Within scalar-relativistic PBE0, a neutral H atom interacting with a neutral Te atom in vacuum (lowest electronic state found, head-on collision, by centre-of-mass energy) (remark: not checked against measurements) is found to have an internuclear separation at closest approach for E = 1 eV of 1.195 Å, an internuclear separation at closest approach for E = 3 eV of 1.125 Å, an internuclear separation at closest approach for E = 10 eV of 0.978 Å, an internuclear separation at closest approach for E = 30 eV of 0.781 Å, an internuclear separation at closest approach for E = 100 eV of 0.539 Å and an internuclear separation at closest approach for E = 300 eV of 0.3594 Å.
Within RPBE//r²SCAN+rVV10, initially bare NiAl(110), after adsorbing 13.0 Cl per nm² (0.92 nm² cell) (remark: a rebuilt layer, which a real surface needn't reach; r2SCAN+rVV10 missed its lab check on level shifts) is found to have an E_vac − EF of 6.04 eV and a Φ(modified) − Φ(unmodified) of 1.42 eV.
W_In + H near the a-Al2O3/bixbyite-In2O3(001) interface (3.7 Å into the bixbyite In2O3 from interface 1) was studied in HSE (remark: one site in one model; one charge is only metastable; the passivant doesn't stay bonded at the defect; this method missed its lab check), where its (+3/+2) charge-transition level measured from the valence-band top of bixbyite In2O3 equals 2.85 eV and its (+2/+1) charge-transition level measured from the valence-band top of bixbyite In2O3 equals 3.30 eV.
Within ωB97M-V//ωB97X-D3(BJ), gaseous ReO2(OH)⁻ (anion of: hydroxodioxorhenium) is found to have a spin multiplicity of the ground state of 2.
hexagonal scandium ruthenium phosphide ScRuP in P-62m (r2SCAN structure) was studied in HSE, where its mean Fermi velocity vF equals 7.13 ×10⁵ m/s.
Within rev-vdW-DF2, CH3CCHCH adsorbed on Si-terminated PtSi(011) (axes b < a < c) is found to have a closest C(ads)–Si(surf) contact of 1.87 Å, a closest C(ads)–Pt(surf) contact of 2.27 Å, a C-H bond length of the adsorbed species of 1.10 Å and a longest carbon-carbon bond length in the adsorbate of 1.50 Å.
Within HISS, a nearest-neighbor Sn_Hf–Va_O pair in baddeleyite-type hafnium(IV) oxide (on the O site with 3 Hf neighbours at a mean 2.08 Å, net spin 0 μB at charge +2 and 1 μB at charge +1, in a metastable form at charge +2) (remark: one charge is never the lowest (negative U); such values missed their lab check) is found to have a vertical transition energy for radiative electron capture, initial charge state +2 of 1.14 eV and a vertical defect-to-conduction-band transition energy, initial charge +1 of 4.33 eV.
wurtzite-structure AlN containing 4.17 at.% strontium and 4.17 at.% germanium relative to total cations (stress-free, one quasi-random Al44Sr2Ge2N48 cell) was studied in HSE (remark: not checked against measurements), where its unit-cell parameter a equals 3.139 Å and its unit-cell parameter c equals 5.025 Å.
Within RPBE//rev-vdW-DF2, an adlayer of atomic N on Mo/N-terminated β-Mo2N(001) (1.08 nm² cell) (remark: not checked against measurements) is found to have an average formation energy per adsorbed species at 16.7 per square nanometre, relative to N2 in the gas phase of 0.10 eV.
Within r²SCAN+rVV10//rev-vdW-DF2, P adlayer on the Rh(111) surface (1.01 nm² cell) (remark: the surface itself rearranges; lies above a mixture of thinner and denser layers in rev-vdW-DF2; the slab's lower magnetic state isn't used) is found to have an adsorbate formation energy averaged over the layer, 17.9 nm⁻², with chemical potentials set by PH3(g) and H2(g) of -0.87 eV.
A Si atom (bonded to 4 O at 1.62 to 1.66 Å; 4.8 Å into the amorphous SiO2 from the interface) in a stack of (110) silicon with a nitrided SiO2 dielectric was studied in HSE (remark: one small model of the interface), where its IAO partial charge on Si in the ground state equals 1.84 e.
Within RPBE//rev-vdW-DF2, the formation of SiBr3* and CH3* from SiBr3CH3* on (021)-oriented C49-TiSi2 with silicon termination (axis convention a < c < b) (remark: not checked against measurements) is found to have a ΔE of reaction with adsorbates at infinite separation of -0.20 eV.
gaseous Os(CO)3 was studied in ωB97M(2)//PBE0-D3(BJ), where its energy of the triplet above the singlet equals 54.4 kJ/mol.
The reaction Si-C + HF → Si-F + H-C of one molecule with one Si-C bond in hydrogenated amorphous silicon carbon nitride (SiCN:H) with 21 at.% H (model composition Si46N32C26H28) (at one 1.91 Å bond picked for a low product, with the attacked Si bonded to 2 N and 2 C, and the leaving C to 1 H and 3 Si at angles of 84°, 114° and 122° to the bond) was studied in transition-state theory on r²SCAN+rVV10 (remark: not checked against measurements; the glass is a bond-switching model; this glass's gap and easiest reactions may be those of defects; no tunnelling or back reaction), where its log10 of the rate constant in s⁻¹ from the pre-reaction complex at 400 °C equals 3.2, its common logarithm of the rate per bond in s⁻¹ at sorption equilibrium with 1 bar of gas at 400 °C equals 1.0, its log10 of the rate constant in s⁻¹ from the pre-reaction complex at 900 °C equals 7.3 and its common logarithm of the rate per bond in s⁻¹ at sorption equilibrium with 1 bar of gas at 900 °C equals 3.0.
Within LAK, Ti5Al2C3 in R-3m (r2SCAN structure) is found to have a specific Sharvin conductance, (0001) plane of 0.146 ×10¹⁵ S/m², a specific Sharvin conductance, (10-10) plane of 0.489 ×10¹⁵ S/m², a specific Sharvin conductance, (11-20) plane of 0.468 ×10¹⁵ S/m² and a specific Sharvin conductance, (10-11) plane of 0.488 ×10¹⁵ S/m².
The removal of one surface atom as ZrF4(g) on hydroxylated monoclinic ZrO2(-111), with 4.5 bridging OH per nm², after replacing 3.0 OH per nm² by F (1.33 nm² cell) was studied in RPBE//r²SCAN+rVV10 (remark: not checked against measurements; an upper bound), where its minimum removal energy over the sites sampled, any ligands coming from the surface equals 2.92 eV.
Within r²SCAN, O vacancy in the vicinity of the a-InGa3Zn2O8/a-HfO2 interface (3.4 Å into the amorphous HfO2 from interface 1, at a site bonded to 4 Hf, Fermi level at the VBM of amorphous InGa3Zn2O8, against O2 molecules) (remark: one site in one model; not converged with the cell's size; a lower structure may be missing; not checked against measurements) is found to have an E_form(q = +2) of -1.79 eV.
A Zn atom (bonded to 4 O; 3.92 Å from the defect) at an O vacancy (charge +2; the missing O was bonded to 2 In and 2 Zn; nearest metals In at 2.2 Å, In at 2.4 Å, Zn at 2.7 Å, Zn at 2.9 Å and Zn at 3.1 Å) in amorphous InGaZnO4 (cooled at 270 K/ps) was studied in r²SCAN (remark: such values missed their lab check; a learned potential made the glass), where its ⁶⁷Zn quadrupolar coupling constant C_Q equals 30.2 MHz and its electric field gradient asymmetry parameter equals 0.48.
Within HISS, a germanium dangling bond with two Si back-bonds and one Ge back-bond near the SiO2/Si0.5Ge0.5(001) interface, Si0.5Ge0.5 relaxed (0.9 Å into the Si0.5Ge0.5 from interface 1, total charge 0, reaction: Ge• + HF → Ge-F + H) (remark: one path at one site in one model; the released atom ends up bonded, not free; not checked against measurements) is found to have a ΔE‡ (forward) of 1.53 eV.
Within HSE, Ga on Si's site next to Pt on Si's site in diamond cubic Si in Fd-3m (net spin 0 μB at charge +1 and 1 μB at charge 0) (remark: such barriers missed their lab check, and real ones can be far lower) is found to have an electron capture barrier from Marcus theory (initial charge state +1) of 0.55 eV and a Marcus activation energy for hole capture by the defect in charge state 0 of 0.14 eV.
Within r²SCAN+rVV10//rev-vdW-DF2, an atomic N adlayer on the Mo/Si-terminated (110) surface of tetragonal MoSi2 (1.25 nm² cell) (remark: not checked against measurements; the surface itself rearranges) is found to have an average formation energy per adsorbed species at 5.6 per square nanometre, relative to N2 in the gas phase of -0.88 eV and an average formation energy per adsorbed species at 8.0 per square nanometre, relative to N2 in the gas phase of -0.69 eV.
Within ωB97M-V//ωB97X-D3(BJ), the gas-phase dissociation CHI3⁺ (rearranged) → CHI2⁺ + I (remark: not checked against measurements) is found to have an E_diss at 0 K of 0.58 eV.
the loss of C2H4 from Mo(C2H4)(CO)3 to give Mo(CO)3 in the gas phase was studied in ωB97M-V//ωB97X-D3(BJ) (remark: not checked against measurements), where its bond dissociation energy (BDE) at 0 K equals 1.24 eV.
Within r²SCAN+rVV10, one Ne atom on free-standing graphene with a six-atom hole (one ring) whose 6 rim atoms each carry one H (at the transition state for passing through) is found to have a strain energy of the sheet of 0.20 eV and a net spin magnetisation of 0.00 Bohr magnetons.